{"formula": "Cs2Hg3Ge2Te8", "sg": "C2, No. 5", "xc": "r2SCAN+rVV10", "density [g/cm^3]": 5.76, "E_coh per atom [eV/atom]": 2.52}
{"formula": "Rb2LiCoF6", "sg": "Fm-3m, No. 225", "xc": "r2SCAN+U", "density [g/cm^3]": 4.28, "decomposition energy (negative if stable) [meV atom⁻¹]": -9}
{"formula": "Gd2AsI2", "sg": "P-3m1, No. 164", "xc": "r2SCAN+rVV10", "density [g/cm^3]": 6.62, "decomposition energy (negative if stable) [meV atom⁻¹]": -66, "E_coh per atom [eV/atom]": 4.60, "N(EF) [per eV per atom]": 0.33}
{"formula": "Li2MnVO4", "sg": "Imma, No. 74", "xc": "r2SCAN+U", "density [g/cm^3]": 4.08, "decomposition energy (negative if stable) [meV atom⁻¹]": 77}
{"formula": "SmLuO3", "sg": "Cm, No. 8", "xc": "GGA-PBE", "density [g/cm^3]": 8.69, "decomposition energy (negative if stable) [meV atom⁻¹]": 42}
{"formula": "TiRuP", "sg": "Pnma, No. 62", "xc": "r²SCAN", "density [g/cm^3]": 7.28, "decomposition energy (negative if stable) [meV atom⁻¹]": -77, "E_coh per atom [eV/atom]": 5.90, "N(EF) [per eV per atom]": 0.72}
{"formula": "RbSnIO6", "sg": "P6_322, No. 182", "xc": "r²SCAN", "density [g/cm^3]": 4.60, "decomposition energy (negative if stable) [meV atom⁻¹]": 38, "E_coh per atom [eV/atom]": 3.63}
{"formula": "ordered Sc0.25Al0.75N", "sg": "Pmn2_1, No. 31", "xc": "r²SCAN", "density [g/cm^3]": 3.35, "decomposition energy (negative if stable) [meV atom⁻¹]": 111, "E_coh per atom [eV/atom]": 5.90}
{"formula": "TaRuP", "sg": "Pnma, No. 62", "xc": "r²SCAN", "density [g/cm^3]": 12.42, "E_coh per atom [eV/atom]": 6.72, "N(EF) [per eV per atom]": 0.20}
{"formula": "S2OCl6", "sg": "P1, No. 1", "xc": "r2SCAN+D4", "density [g/cm^3]": 1.88}
{"formula": "Ti3Al2B4N3", "sg": "P-3m1, No. 164", "xc": "GGA-PBE", "density [g/cm^3]": 4.48, "decomposition energy (negative if stable) [meV atom⁻¹]": 115, "E_coh per atom [eV/atom]": 6.46, "N(EF) [per eV per atom]": 0.12}
{"formula": "Mn3NiN", "sg": "P4/mmm", "xc": "r²SCAN", "density [g/cm^3]": 6.64, "decomposition energy (negative if stable) [meV atom⁻¹]": 159, "E_coh per atom [eV/atom]": 4.08, "N(EF) [per eV per atom]": 0.50}